formula & space group & system & theory & result \\
\hline
wolfram (W) & No. 223 & uniaxial [110] strain of +0.5% & GFN1-xTB (tight binding) & energy relative to the unstrained cell 0.159 meV/atom; uniaxial stress, positive in tension 0.571 GPa \\
Ag2As5Ge2PSi2 & No. 1 & - & PBEsol & longitudinal speed of sound in a polycrystal 4.533 km/s; transverse speed of sound in a polycrystal 2.263 km/s; elastic Debye temperature 268.6 K \\
GeLi2SSe2 & No. 36 & - & r²SCAN & formation energy -0.94 eV/atom \\
Al2TaC3 & P-3m1 & +2% biaxial strain in the (10-10) plane, other dimensions held & r²SCAN & calculated band gap 0.00 eV \\